First-principles data

interstitial fluorine impurity just beneath the (111) face of molybdenum, 5 F adatoms per cell (9.7 nm⁻²), the most weakly bound one moved to its preferred site between 2.15 and 4.3 Å deep while the rest remain adsorbed
functional: r2SCAN+rVV10 on rescaled rev-vdW-DF2 geometries
remark: the same calculation in rev-vdW-DF2 missed its lab check on pure metals; metastable, as a structure with another adatom moved lies lower
energy relative to the F adatom: 5.02 eV

regular C–C bond with 2 extra H near the interface of SiO2 on both polar faces of 4H-SiC (model 4), 1.1 Å from the SiO2/4H-SiC(0001) Si-face interface (interface 1), on the 4H-SiC side
functional: HSE06
remark: one site in one model; the passivant doesn't stay bonded at the defect; its depth differs with its charge; not checked against measurements
binding energy (positive if bound) relative to 2 separate atoms of interstitial H 7.2 Å into the 4H-SiC (Fermi level at the VBM of 4H-SiC): 2.44 eV